First-principles data

## a-InGaZnO4 (cooling rate 3 K/ps), O atom (bonded to 1 In and 3 Zn; 3.65 Å from the defect) at interstitial H (charge +1; as a hydroxyl; nearest metals Ga at 2.5 Å, Zn at 2.7 Å, Zn at 2.7 Å, In at 2.8 Å and Zn at 2.8 Å)
r2SCAN results
remark: such values missed their lab check; a learned potential made the glass
¹⁷O quadrupolar coupling constant C_Q: -1.76 MHz
η (EFG): 0.61

## hexagonal 2H-WS2 (P63/mmc) with S sites 1% occupied by As (3.7×10²⁰ dopants/cm³), layered bulk crystal, periodic neutral dopants, pristine r2SCAN+rVV10 cell, no SOC
LAK on r2SCAN+rVV10 geometries results
remark: not checked against measurements
root-mean-square matrix element for hole scattering by dopants, multiplied by the cell volume, at wavevector transfer 0.46 Å⁻¹ and 0.34 eV from the band edge: 94 eV Å³

## amorphous Si3N4 with 4.3 NH2 and 4.3 NH per nm², reaction NH2* + Si(nBu)(OH)3 → C4H11O3Si* + NH3 (Si(nBu)(OH)3 = butyltrihydroxysilane), 1.16 nm² cell, gas at 10 Pa
transition-state theory on optB88-vdW//r2SCAN+rVV10 results
remark: r2SCAN+rVV10 missed its lab check on sticking probabilities; its edge-sharing tetrahedra may be unusually reactive; one patch of a glass that a learned potential made; the slab has a lower form; with estimated vibrations
Arrhenius activation energy E_a with the adsorbed state as initial state, T = 250 °C: 1.09 eV
log10 of the rate constant from the adsorbed state in s⁻¹ at 250 °C: 1.8
log10(k_−1/s⁻¹) for the reverse step at 250 °C: -0.7
log10 of the reaction probability per impingement at T = 250 °C: -4.4

## OH-covered a-SiO2 with 4.1 OH sites per nm², reaction O-H* + SiH2(NEt2)2 → O-SiH(NEt2)2* + H2 (first ligand exchange), cell area 1.45 nm²
r2SCAN+rVV10 results
remark: one patch of a glass that a learned potential made; charges from the smooth valence density
effective Bader charge at the TS geometry of the O atom taking part in the reaction: -1.53 e
effective Bader charge at the TS geometry of the Si atom taking part in the reaction: 2.95 e

## hydroxylated m-HfO2(-111), OH_t = 2.3 nm⁻² and OH_br = 2.3 nm⁻² (t = terminal, br = bridging), reaction O-H* + HfCp2Cl2 → O-Hf(C5H5)2Cl* + HCl (first ligand exchange), 1.31 nm² supercell
ωB97M-V//r2SCAN+rVV10 results
remark: not checked against measurements; the reference surface relaxed to a lower form; the surface rearranged as it relaxed
ΔE_rxn from the separated reactants to the separated products: -0.64 eV
ΔE_rxn from the separated reactants to the separated products, at the most favourable site found: -0.80 eV

## metathesis reaction TaF5 + AlH(CH3)2 → TaHF4 + Al(CH3)2F in the gas phase
ωB97M-V//ωB97X-D3(BJ) results
remark: not checked against measurements
ΔH_rxn at 298 K: -25.9 kJ mol⁻¹
Gibbs free energy of the products relative to the reactants at 100 °C and 1 bar: -31.0 kJ mol⁻¹
Gibbs free energy of the products relative to the reactants at 200 °C and 1 bar: -32.5 kJ mol⁻¹
Gibbs free energy of the products relative to the reactants at 300 °C and 1 bar: -33.9 kJ mol⁻¹
Gibbs free energy of the products relative to the reactants at 400 °C and 1 bar: -35.2 kJ mol⁻¹

## the gas-phase reaction AlCl2(OtBu) → AlCl2(OH) + Me2C=CH2
CCSD(T)//PBE0-D3(BJ) results
remark: not checked against measurements
enthalpy of reaction at 298 K: 58.7 kJ mol⁻¹

## BHBr2* dissociation to BHBr* + Br* at the (111) surface of molybdenum
rev-vdW-DF2 results
remark: this method missed its lab check; a reactant or product has no intact minimum; further bonds break past the saddle
activation barrier relative to the adsorbed reactant: 0.05 eV
TS energy vs. gas-phase reactant: -2.85 eV

## gas-phase reaction RhO2 → RhO + O
a collision-limit estimate on ωB97M(2)//PBE0-D3(BJ) with Lindemann falloff results
remark: not checked against measurements
upper-limit log10 k (k in s⁻¹) at 300 °C with 100 Pa of N2 as bath gas: -32.4

## monoclinic zirconia (P21/c), Te substitutional on O (Te_O), O site surrounded by 4 Zr atoms averaging 2.21 Å away, m_tot(q = +4) = 0 μB, m_tot(q = +3) = 1 μB
HISS results
remark: it has rearranged away from the named sites; one charge is never the lowest (negative U); an unsure charge correction; the host also self-traps holes; such barriers missed their lab check, and real ones can be far lower
classical hole capture barrier at charge +3 from the configuration coordinate diagram: 0.72 eV
nonradiative hole capture barrier in the Marcus approximation, charge state +3 before capture: 0.73 eV

## strontium-doped tetragonal ZrO2 (space group P42/nmc) with Sr on 6.25% of its cation sites and compensating vacancies on 3.12% of its O sites, in-plane cell vectors of the polar phase's (111) plane scaled by -2% biaxial strain, own orientation of lowest energy, one special quasi-random Zr30Sr2O62 cell
LDA results
remark: not checked against measurements
shortest cell edge in the pseudocubic setting: 5.060 Å
intermediate pseudo-cubic cell parameter: 5.066 Å
long-axis lattice parameter of the pseudocubic cell: 5.083 Å

## a-InGaZnO (In:Ga:Zn = 1:3:6), O atom (bonded to 2 Ga and 2 Zn; 3.65 Å from the defect) at interstitial H (charge -1; as H on metal; nearest metals Zn at 1.6 Å, Ga at 2.4 Å, Zn at 2.8 Å, Zn at 2.9 Å and Zn at 3.0 Å)
r2SCAN results
remark: such values missed their lab check; a learned potential made the glass; usually not the lowest form at this charge
¹⁷O quadrupolar coupling constant C_Q: 4.26 MHz
η (EFG): 0.60

## wurtzite GaN with Sc on 16.7% of the cation sites, (0001) film at 0% biaxial strain, one quasi-random Ga40Sc8N48 cell
r2SCAN+rVV10 results
remark: not checked against measurements
longitudinal acoustic velocity along c (open circuit): 7.60 km s⁻¹

## the reaction CCC(CH3)CO* + O* → CCC(CH2)CO* + OH* on Ru(10-15)
rev-vdW-DF2 results
remark: this method missed its lab check
ΔE‡ from the separately adsorbed reactants: 1.40 eV

## bare (0001) surface of α-Al2O3, Cl atom (bonded to Hf) of intact adsorbed HfCl4, θ = 0.73 nm⁻²
r2SCAN+rVV10 results
remark: at best metastable, as a reacted form is lower
bond length d(Cl-Hf): 2.41 Å
vertical offset Δz from the highest non-H atom of the pre-adsorption surface: 2.7 Å

## Pca2₁ ZrO2 with 18.8% Sb on cation sites, compensated by vacancies on 4.69% of O sites, zero stress, one Zr26Sb6O61 special quasirandom structure (SQS)
r2SCAN+rVV10 results
cell volume divided by the number of cation sites: 35.03 Å³
mean displacement of the anions along the polar axis from the cubic fluorite positions: 0.238 Å

## Pca2₁ HfO2 with 3.12% Ca on cation sites, compensated by vacancies on 1.56% of O sites, in-plane cell vectors of the polar phase's (001) plane scaled by -1% biaxial strain, own orientation of lowest energy, one special quasi-random Hf31CaO63 cell
r2SCAN+rVV10 results
remark: not checked against measurements
calculated E_gap (counting any defect levels): 4.1 eV

## (110) face of silicon with one hydrogen atom chemisorbed on each outermost atom, band of the Si-H stretch of SiH bonded to three Si (the higher in wavenumber of 2 such; one mode per cell) at the reacting site after the step Si-H* + SiMe3(NMe2) → Si-SiMe3* + HNMe2, 1.3 nm² surface cell
r2SCAN+rVV10 results
remark: the product may have lower forms
mean bond distance of the stretching bonds: 1.486 Å
longitudinal Cartesian force constant between the bonded atoms: 16.4 eV/Å²

## surface reaction WHCl4(ads) + H(ads) → WCl4(ads) + H2(ads) on W(110)
rev-vdW-DF2 results
remark: this method missed its lab check; only an estimate, as no saddle converged
ΔE‡ from the separately adsorbed reactants: 1.35 eV

## a regular Si-O bond near the interface of nitrided SiO2 on Si(001), 0.9 Å into the amorphous SiO2 from interface 1, total charge 0, reaction: among the atoms of Si-O + H2, a step that breaks H-H and forms Si-H and O-H
r2SCAN+rVV10 results
remark: one path at one site in one model; not checked against measurements
energy change of the reaction (products minus reactants): 2.32 eV

## surface reaction Si2H6_ad → SiH3SiH2_ad + H_ad on Si-terminated MoSi2(112) (tetragonal phase) in the presence of 12.1 coadsorbed O per nm², supercell area of 1.24 nm²
harmonic transition-state theory on optB88-vdW//rev-vdW-DF2 results
remark: the same calculation in rev-vdW-DF2 missed its lab check on clean surfaces' barriers; the layer has a lower arrangement that the search missed; the surface itself rearranges; may include a further rebuilding of the surface
log10 γ (reaction probability per gas-phase collision with the surface, no blocking by the layer, 300 °C): -7.8

## gallium–yttrium neutral-atom pair in isolation, lowest state found, φ defined by V(r) = (Z_1Z_2e²/4πε_0r)φ(r)
scalar-relativistic r2SCAN results
remark: not checked against measurements
screening function χ at an internuclear separation of 0.7 Å: 0.0236
screening function χ at an internuclear separation of 0.8 Å: 0.0159
screening function χ at an internuclear separation of 0.9 Å: 0.0111
screening function χ at an internuclear separation of 1 Å: 0.00799
screening function χ at an internuclear separation of 1.1 Å: 0.00578
screening function χ at an internuclear separation of 1.2 Å: 0.00417

## zinc-blende AlAs (F-43m), interstitial Si, charge +2, no free-carrier scattering, 1e20 defects/cm³
r2SCAN + T-matrix and Boltzmann transport results
remark: this method missed its lab check on dopants that give free carriers; the defect's scattering is probably a little low
lattice thermal conductivity κ_L at 300 K with the defect modeled as a massless force-constant perturbation: 29.2 W/m-K

## pristine RuAl (110) facet, C atom (in C11H22HfN3; bonded to 3 H and N; one of 6 alike) of reacted HfCp(NMe2)3 (split into C11H22HfN3 (on Al and Ru) and H (on Ru)), θ = 1.00 nm⁻²
PBEsol ΔSCF on r2SCAN+rVV10 geometries results
remark: its lab check passed, but had no case like this; other products may be lower
BE(C 1s) relative to the Fermi edge with single-line experimental calibration: 285.17 eV

## model structure 2 for Si3N4 capped with SiO2, Si atom (bonded to 4 O at 1.62 to 1.64 Å; 5.5 Å into the amorphous SiO2 from the interface) in a stack
HSE06 ΔSCF results
remark: atoms' shifts narrowly missed their lab check; one small model of the interface; the frozen core made Si's shifts 12% too large in test molecules; includes this model's interface dipole
Si 2p core-level shift with respect to the mean binding energy in the a-Si3N4 interior: 2.12 eV

## wurtzite Al0.67Sc0.33N with Mg on 4.17% of the cation sites and O on 4.17% of the anion sites, stress-free, one quasi-random Al30Sc16Mg2N46O2 cell
r2SCAN+rVV10 results
longitudinal acoustic velocity along c (open circuit): 8.65 km s⁻¹

## Ge (germanium), interstitial C (C_i), experimental lattice parameters, charge state 0, Cs symmetry
HSE06 results
remark: the ground state's spin is unsure
length of the shortest C–Ge bond at the defect center in a supercell of 64 lattice sites with single-k-point sampling: 1.831 Å

## regular near-interface Si–Si bond in SiO2/Si0.5Ge0.5(001) (Si0.5Ge0.5 pseudomorphic to Si), 1.6 Å into the Si0.5Ge0.5 from interface 1, total charge 0, reaction: Si-Si + HF → Si-F + H-Si
RPBE results
remark: one path at one site in one model; not checked against measurements
activation barrier in the forward direction: 1.85 eV

## gas-phase dissociative ionization e⁻ + nacnac → CH3NC(CH3)CHC(CH3)N⁺ (rearranged) + CH3 + 2 e⁻, parent molecule: the neutral radical of the N,N'-dimethyl-2,4-pentanediiminato ligand
ωB97M-V//ωB97X-D3(BJ) results
remark: not checked against measurements
0 K thermochemical threshold energy: 8.44 eV

## AbC/AcB structure of antiparallel (AP) bilayer HfSe2, stacking written from the bottom layer up, anion sites capitalized, field D/ε0 applied normal to the layers, positive toward the top, no relaxation in the field, top vacuum referenced to bottom vacuum after subtracting the applied potential ramp
LDA results
remark: not checked against measurements; rough where the gap nearly closes
electrostatic potential difference at -2 V/nm (above minus below, excluding the applied field's own drop): -2018.8 mV
electrostatic potential difference at -1 V/nm (above minus below, excluding the applied field's own drop): -941.1 mV
electrostatic potential difference at -0.4 V/nm (above minus below, excluding the applied field's own drop): -309.9 mV
electrostatic potential difference at 0 V/nm (above minus below, excluding the applied field's own drop): 110.8 mV
electrostatic potential difference at 0.4 V/nm (above minus below, excluding the applied field's own drop): 531.7 mV
electrostatic potential difference at 1 V/nm (above minus below, excluding the applied field's own drop): 1163.1 mV

## organosilicate glass (SiCOH) with CH2 as a quarter of its bridges (modelled as Si32C16O48H32), reaction Si-O + H2 → Si-H + H-O of one molecule with one Si-O bond, at one 1.63 Å bond picked as typical, with the attacked Si bonded to 4 O, and the leaving O to 2 Si at an angle of 128° to the bond
r2SCAN+rVV10 results
remark: barely checked against measurements; the glass is a bond-switching model; probably about 0.2 eV too low, to judge by coupled cluster on molecules
relative TS energy ΔE_TS (w.r.t. the gas-phase reactant and guest-free glass): 2.67 eV
E_act with respect to the molecule's most favorable state next to the bond: 2.76 eV

## tetragonal HfO2 (P42/nmc) whose cation sites are 6.25% Gd and 3.12% Ti and whose O sites are 1.56% vacant for charge compensation, zero stress, one Hf29Gd2TiO63 special quasirandom structure (SQS)
PBEsol results
remark: the same calculation in r2SCAN+rVV10 missed its lab check
average low-frequency dielectric constant at constant strain: 42.0
minimum principal value of the static relative permittivity tensor at fixed strain: 22.3
intermediate principal static κ at fixed strain: 48.8
maximum principal value of the clamped static dielectric tensor (constant strain): 54.8